Computed values

At the RPBE//rev-vdW-DF2 level, the reaction Ru(cymene)(chd)* → Ru(cymene)* + chd* on Ru(0001) precovered with 0.6 cymene per nm² (1.59 nm² cell, chd: 1,3-cyclohexadiene, cymene: p-cymene) (remark: the clean surface's value is doubtful; DFT didn't follow the whole path; the saddle is mainly another motion than the bond's breaking; it binds differently on the clean surface) shows a change in apparent activation energy relative to the clean surface, both measured from the gas phase of 3.78 eV.
At the optB88-vdW//rev-vdW-DF2 level, *SiH₄ → *SiH₃ + *H on Mo(110) predosed with silicon to 10.7 atoms nm⁻² (A = 1.12 nm²) (remark: the same calculation in rev-vdW-DF2 missed its lab check on clean surfaces' barriers; it binds differently on the clean surface; the clean surface's value is doubtful) shows a change in apparent activation energy relative to the clean surface, both measured from the gas phase of 2.32 eV.